CaO₄Tc (I4₁/a, #88); r²SCAN; volume: 13 Å³/atom
Al₂SiSnSr (P3m1, #156); r²SCAN; volume: 25 Å³/atom